Calculated properties

Formula; Symmetry; Method; Remark; Total energy with respect to the P3m1-ordered phase [meV/atom]
NaAgCl2; No. 164; WC; doubtful: it includes the strain energy of another functional's geometry; -2.470